Calculated properties

Mg on Hf's site next to N on O's site in HfZrO4 in Pc (polar orthorhombic phase, Hf and Zr in alternate (001) planes, charge +2, spin 1/2, on the O site with 2 Hf and 1 Zr at a mean 2.11 Å, about C1 symmetry, nucleus: Zr with 7 O at 2.09 to 2.29 Å, 3.02 Å from the atom with the most spin) was studied in PBEsol on HSE06 geometries (remark: the isotropic part lacks core polarization), where its axial ⁹¹Zr hyperfine coupling b (A∥ = a + 2b) equals -3.99 MHz. The chlorine-zirconium pair (Cl(O)–Zr(Al)) in α-Al2O3 (charge 0, spin 1, about C1 symmetry, nucleus: Zr with 5 O at 2.11 to 2.31 Å and 1 Cl at 2.35 Å, part of the defect and with the most spin) was studied in r2SCAN on HSE06 geometries (remark: hardly checked against measurements for such a metal; the ground state is unsure; the orbital term is left out, and may be large; the isotropic part lacks core polarization; in a test radical the isotropic part was over 25% off the all-electron value), where its axial ⁹¹Zr hyperfine coupling b (A∥ = a + 2b) equals -9.34 MHz. The hafnium-titanium pair (Hf(Zr)–Ti(Zr)) in monoclinic ZrO2 (charge -1, spin 1/2, about C1 symmetry, nucleus: Zr with 7 O at 2.06 to 2.29 Å, 3.43 Å from the atom with the most spin) was studied in PBEsol on HSE06 geometries (remark: hardly checked against measurements for such a metal; the isotropic part lacks core polarization), where its axial ⁹¹Zr hyperfine coupling b (A∥ = a + 2b) equals -0.36 MHz. Within r2SCAN on HSE06 geometries, Zr on Hf's site next to interstitial O in HfO2 in Pca21 (charge -1, spin 1/2, about C1 symmetry, nucleus: Zr with 8 O at 2.05 to 2.32 Å, part of the defect, 4.3 Å from the atom with the most spin) (remark: this charge is never the stable one; the electron may be partly the host's own; the isotropic part lacks core polarization; in a test radical the isotropic part was over 25% off the all-electron value) is found to have an axial ⁹¹Zr hyperfine coupling b (A∥ = a + 2b) of -4.84 MHz.